Computed values

monolayer of NbOI2-type NbOClBr (Cl and Br on alternate bridges, with the metals paired across Cl), antipolar, every other row of unit cells flipped, at the polar lattice constant by DFT-r2SCAN (remark: not checked against measurements) => E_rel (reference: polar structure) 0.8 meV per 8-atom cell